| Compound | Symmetry | Functional | Result |
|---|---|---|---|
| Cd2Pt2SiGe | Pmc21, no. 26 | r2SCAN | density 11.35 g/cm³; mean distance to the nearest neighbour 2.604 Å; lattice constant a 3.855 Å; lattice constant b 8.052 Å; lattice constant c 6.746 Å; mean distance from Si to its 4 nearest neighbours 2.485 Å |
| Ba2Sr3SnS6 | C2, no. 5 | HSE06 | density 4.048 g/cm³; mean distance to the nearest neighbour 2.968 Å; lattice constant a 7.547 Å; lattice constant b 13.02 Å; lattice constant c 7.503 Å; β of the conventional cell 109.3 ° |
| BaTa2Se6 | C2/m, no. 12 | HSE06 | density 5.824 g/cm³; mean distance to the nearest neighbour 2.531 Å; lattice constant a 12.44 Å; lattice constant b 4.934 Å; lattice constant c 9.803 Å; β of the conventional cell 112.8 ° |
| In2Al4P3As3 | Cm, no. 8 | r2SCAN | density 3.893 g/cm³; mean distance to the nearest neighbour 2.439 Å; mean distance from Al to its 4 nearest neighbours 2.431 Å |
| Zn2SnSe3S | Cm, no. 8 | HSE06 | density 4.915 g/cm³; mean distance to the nearest neighbour 2.422 Å; lattice constant a 8.033 Å; lattice constant b 7.936 Å; lattice constant c 5.495 Å; β of the conventional cell 90.95 ° |
| Fe2Pd4Se3S | Cm | PBEsol | density 8.971 g/cm³; mean distance to the nearest neighbour 2.307 Å; lattice constant a 11.80 Å; lattice constant b 4.994 Å; lattice constant c 5.799 Å; β of the conventional cell 119.1 ° |
| Mn2RhAuSb2 | P-4m2 | PBEsol | density 9.267 g/cm³; mean distance to the nearest neighbour 2.631 Å; mean distance from Rh to its 8 nearest neighbours 2.619 Å; mean distance from Au to its 8 nearest neighbours 2.723 Å |
| CsHg2TlTe3Se | P1, no. 1 | r2SCAN | density 6.119 g/cm³; mean distance to the nearest neighbour 2.771 Å; lattice constant a 7.318 Å; lattice constant b 7.557 Å; lattice constant c 7.623 Å; mean distance from Te to its 2 nearest neighbours 2.770 Å |
| Ti2Pt6Cu3Ag | Cm, no. 8 | r2SCAN | density 15.02 g/cm³; mean distance to the nearest neighbour 2.658 Å; lattice constant a 7.942 Å; lattice constant b 7.346 Å; lattice constant c 6.255 Å; β of the conventional cell 108.5 ° |
| CsRbMnI6 | F-43m | r2SCAN | density 4.597 g/cm³; mean distance to the nearest neighbour 3.018 Å; lattice constant a 11.44 Å; mean distance from Rb to its 12 nearest neighbours 4.045 Å; mean distance from Cs to its 12 nearest neighbours 4.045 Å |
| Yb2Ni4AsP3 | Amm2, no. 38 | r2SCAN | density 8.717 g/cm³; mean distance to the nearest neighbour 2.400 Å; lattice constant a 5.516 Å; lattice constant b 5.481 Å; lattice constant c 9.435 Å; mean distance from P to its 5 nearest neighbours 2.265 Å |
| Cs2CaZn2SeS3 | Cm, no. 8 | HSE06 | density 4.049 g/cm³; mean distance to the nearest neighbour 2.666 Å; lattice constant a 15.83 Å; lattice constant b 4.097 Å; lattice constant c 8.154 Å; β of the conventional cell 108.4 ° |
| BaCoSe2O8 | C2/m, no. 12 | r2SCAN | density 4.465 g/cm³; mean distance to the nearest neighbour 1.774 Å; lattice constant a 8.271 Å; lattice constant b 5.529 Å; lattice constant c 7.892 Å; mean distance from Se to its 4 nearest neighbours 1.659 Å |
| GdY3Cu2O8 | Amm2 | PBEsol | density 6.616 g/cm³; mean distance to the nearest neighbour 2.095 Å; lattice constant a 5.416 Å; lattice constant b 5.416 Å; lattice constant c 11.62 Å; mean distance from Gd to its 4 nearest neighbours 2.251 Å |
| Mn2Cr6Co | Immm, no. 71 | PBEsol | density 8.103 g/cm³; mean distance to the nearest neighbour 2.398 Å; lattice constant a 2.802 Å; lattice constant b 8.350 Å; lattice constant c 8.422 Å; mean distance from Mn to its 12 nearest neighbours 2.547 Å |
| Cu4ZnHgGe2S2Se6 | Cm | r2SCAN | density 5.770 g/cm³; mean distance to the nearest neighbour 2.344 Å; lattice constant a 11.01 Å; lattice constant b 7.944 Å; lattice constant c 7.917 Å; β of the conventional cell 90.36 ° |